1. a-Zr–Si (68 at.% Zr and 32 at.% Si): r²SCAN (remark: a learned potential made the glass) harmonic heat capacity (500 K) 0.341 J/(g K), harmonic heat capacity (600 K) 0.344 J/(g K)
2. melt-quenched amorphous Zn0.4Ga0.3Sn0.3Ox: r2SCAN+rVV10 (remark: a learned potential made the glass) harmonic heat capacity (100 K) 0.194 J/(g K), harmonic heat capacity (150 K) 0.284 J/(g K), harmonic heat capacity (200 K) 0.353 J/(g K), harmonic heat capacity (250 K) 0.405 J/(g K), harmonic heat capacity (300 K) 0.443 J/(g K), harmonic heat capacity (400 K) 0.491 J/(g K)
3. melt-quenched amorphous Sn0.5In0.3Ge0.2Ox: r2SCAN+rVV10 (remark: a learned potential made the glass) harmonic heat capacity (100 K) 0.164 J/(g K), harmonic heat capacity (150 K) 0.243 J/(g K), harmonic heat capacity (200 K) 0.305 J/(g K), harmonic heat capacity (250 K) 0.352 J/(g K), harmonic heat capacity (300 K) 0.387 J/(g K), harmonic heat capacity (400 K) 0.432 J/(g K)
4. melt-quenched amorphous Sn–Ge–Se (5 at.% Sn, 38 at.% Ge and 57 at.% Se): r2SCAN+rVV10 (remark: a learned potential made the glass) harmonic heat capacity (500 K) 0.312 J/(g K), harmonic heat capacity (600 K) 0.314 J/(g K)
5. melt-quenched amorphous gallium-germanium-sulfur (20 at.% Ga, 50 at.% Ge and 30 at.% S): r2SCAN+rVV10 (remark: a learned potential made the glass) harmonic heat capacity (100 K) 0.237 J/(g K), harmonic heat capacity (150 K) 0.309 J/(g K), harmonic heat capacity (200 K) 0.348 J/(g K), harmonic heat capacity (250 K) 0.369 J/(g K), harmonic heat capacity (300 K) 0.383 J/(g K), harmonic heat capacity (400 K) 0.397 J/(g K)
6. amorphous Si89Al11 oxynitride with 56% N: r2SCAN+rVV10 (remark: a learned potential made the glass) harmonic heat capacity (100 K) 0.192 J/(g K), harmonic heat capacity (150 K) 0.345 J/(g K), harmonic heat capacity (200 K) 0.484 J/(g K), harmonic heat capacity (250 K) 0.605 J/(g K), harmonic heat capacity (300 K) 0.708 J/(g K), harmonic heat capacity (400 K) 0.862 J/(g K)
7. melt-quenched amorphous As–Se (9 at.% As and 91 at.% Se): r2SCAN+rVV10 (remark: a learned potential made the glass) harmonic heat capacity (100 K) 0.230 J/(g K), harmonic heat capacity (150 K) 0.268 J/(g K), harmonic heat capacity (200 K) 0.287 J/(g K), harmonic heat capacity (250 K) 0.297 J/(g K), harmonic heat capacity (300 K) 0.303 J/(g K), harmonic heat capacity (400 K) 0.309 J/(g K)
8. amorphous Hf38Zr24Ta21Nb17 oxide: r2SCAN+rVV10 (remark: a learned potential made the glass) harmonic heat capacity (500 K) 0.394 J/(g K), harmonic heat capacity (600 K) 0.408 J/(g K)
9. melt-quenched amorphous B-Al-O-N (cation ratio B:Al = 63:37, N/(N+O) = 0.24): r2SCAN+rVV10 (remark: a learned potential made the glass) harmonic heat capacity (100 K) 0.258 J/(g K), harmonic heat capacity (150 K) 0.430 J/(g K), harmonic heat capacity (200 K) 0.586 J/(g K), harmonic heat capacity (250 K) 0.723 J/(g K), harmonic heat capacity (300 K) 0.840 J/(g K), harmonic heat capacity (400 K) 1.02 J/(g K)
10. melt-quenched amorphous Al0.75Te0.25Ox: r2SCAN+rVV10 (remark: a learned potential made the glass) harmonic heat capacity (100 K) 0.199 J/(g K), harmonic heat capacity (150 K) 0.320 J/(g K), harmonic heat capacity (200 K) 0.423 J/(g K), harmonic heat capacity (250 K) 0.507 J/(g K), harmonic heat capacity (300 K) 0.572 J/(g K), harmonic heat capacity (400 K) 0.660 J/(g K)
11. amorphous As29Ge10In9Se52: r2SCAN+rVV10 (remark: a learned potential made the glass) harmonic heat capacity (500 K) 0.304 J/(g K), harmonic heat capacity (600 K) 0.306 J/(g K)
12. melt-quenched amorphous Zn0.5Ge0.25W0.2Al0.05Ox: r2SCAN+rVV10 (remark: a learned potential made the glass) harmonic heat capacity (100 K) 0.201 J/(g K), harmonic heat capacity (150 K) 0.284 J/(g K), harmonic heat capacity (200 K) 0.346 J/(g K), harmonic heat capacity (250 K) 0.393 J/(g K), harmonic heat capacity (300 K) 0.429 J/(g K), harmonic heat capacity (400 K) 0.478 J/(g K)